DFT results

ordered SrHf0.5Zr0.5O3 [I4/m] was studied in SevenNet-l3i5+D3(BJ) (machine-learned potential), where its formation energy equals -3.4 eV/atom.